According to MACE-MPA-0 (machine-learned potential), Ni8AuAgSn2 (space group P3m1) has an energy of formation of 0.01 eV/atom.